trigonal SrLaZn2Si2 (space group P-3m1, no. 164), +2.25% (0001) biaxial strain, out-of-plane dimension fixed / sX-LDA / computed band gap: 0.00 eV
Mg5ZnS4Te2 (space group P3m1) / HSE06 / ΔEf: -1.21 eV per atom
cubic CrRh3 (space group Pm-3m, no. 221), under biaxial strain of -2% in the (001) plane / r2SCAN / electronic DOS in a window of about ±0.2 eV centered on the Fermi energy: 0.985 states/eV per atom / mean Fermi velocity ⟨vF⟩: 5.084 10⁵ m/s / degree of spin polarisation around EF: 22.51 % / maximum spin magnetic moment on a single atom: 2.606 μB
PdPt2CoGe2 (space group P-6m2) / r2SCAN / electronic DOS in a window of about ±0.2 eV centered on the Fermi energy: 0.534 states/eV per atom